Nb vacancy in Ba2LaNbO6 in C2/m (in the growth that favours it most) was studied in r2SCAN with HSE06 band edges, where its defect formation energy E^f for a mid-gap Fermi level equals 4.73 eV.
The 197Au Mössbauer spectrum of La3Au2Zn2Si4 in Immm was studied in r2SCAN meta-GGA, where its QS(Au) equals 3.35 mm/s, its EFG tensor eigenvalue Vzz for Au equals 31.4 ×10²¹ V/m² and its Au quadrupolar asymmetry parameter ηQ equals 0.20.
Within r2SCAN meta-GGA, Pt2PdSr8 in C2/m is found to have an EFG tensor eigenvalue Vzz for Pt of -6.56 ×10²¹ V/m² and a Pt quadrupolar asymmetry parameter ηQ of 0.25.
the In0.125Al0.6875Ga0.1875N–Al0.75In0.25N heterointerface, strained to GaN (0001) was studied in HSE06 with spin–orbit coupling (remark: this method failed a lab check: barrier for holes), where its hole barrier from In0.125Al0.6875Ga0.1875N into Al0.75In0.25N equals -0.065 eV.
Al2Ga2As2O9 in Pbam (absolute temperature 600 K) was studied in r2SCAN meta-GGA, where its four-phonon scattering as a percentage of all scattering of heat-carrying phonons equals 20 and its coherences' conductivity κC as a percentage of total lattice thermal conductivity equals 21.
Within r2SCAN+rVV10 with HSE06 band edges, the v_Ge defect in α-GeSe (growth conditions giving the lowest defect formation energy) is found to have an energy of formation for net charge +2 with the electron chemical potential at the VBM of 1.77 eV, an energy of formation for net charge +1 with the electron chemical potential at the VBM of 2.18 eV, an energy of formation for net charge -1 with the electron chemical potential at the VBM of 1.64 eV and an energy of formation for net charge -2 with the electron chemical potential at the VBM of 1.81 eV.
tetragonal titanium diantimonide (101) deposited on skutterudite cobalt triantimonide (110) was studied in r2SCAN+rVV10 (remark: this method failed a lab check: work of separation), where its W_sep equals 1.25 J m⁻².
I41md NbP(001) on Pm-3m SrTiO3(110) was studied in r2SCAN+rVV10 with HSE06 band edges (remark: this method failed a lab check: a barrier's change between two metals on one substrate), where its ΦBn equals 0.15 eV.